Simulation summary

- Li2MgZrSe4 (No. 10): r2SCAN effective mass of electrons 0.44 m0
- TiMoSe3Te (No. 156), substitutional As impurity at the Se site (As(Se)) (site 2 of 3), substitution level 1/12: rVV10 N(E) within ~0.4 eV of EF 0.543 states/eV per atom
- In3BiTe4 (No. 139), neutral Bi-on-In antisite defect (Bi(In)) (site 2 of 2), 32-atom supercell, referenced to the pure elements: r2SCAN E_form 0.49 eV
- LiAgMoO4 (No. 82), (100) slab, 5.0 Å thick film: r2SCAN calculated minimum direct band gap 3.410 eV
- Sn3Ge7Si6 (No. 160), neutral Si-on-Ge antisite defect (Si(Ge)) (site 4 of 7), 48-atom supercell, referenced to the pure elements: PBEsol (remark: doubtful: it relaxed to a cell whose proportions differ from the given one's by over 8%) E_form 0.08 eV
- CoNiCu2 (No. 160): EAM (force field) (remark: without LO-TO splitting) highest Γ-point phonon frequency 303 cm⁻¹
- SnGeS3 (No. 14), substitutional Br impurity at the S site (Br(S)) (site 2 of 3), substitution level 1/24: LDA net μ_spin per cell 1 Bohr magnetons, largest single-site spin moment (m_max) 0.365 Bohr magnetons
- YAu4Ag2 (I4/mmm): r2SCAN-L N(E) within ~0.4 eV of EF 0.446 states/eV per atom
- UPt2Sn (No. 194), (11-20) slab, 4.1 Å thick film: MACE-MPA-0 (machine-learned potential) E_surf 1.01 J/m²
- SnGeSSe3 (No. 156): HSE06+D3(BJ) calculated maximum gap around the Fermi energy 0.551 eV, calculated energy separation between the highest filled and lowest empty states 0.551 eV
- UCu2As2 (No. 164), (11-20) slab, 6.0 Å thick film: PET-OMat-S (machine-learned potential) E_surf 0.99 J/m²
- Ni5Cu3In4 (No. 10), neutral Cu vacancy (V(Cu)) (next to 2 Cu, 4 In and 6 Ni), 24-atom supercell, referenced to the pure elements: r2SCAN-L (remark: doubtful: it includes the strain energy of another functional's geometry) E_form 0.82 eV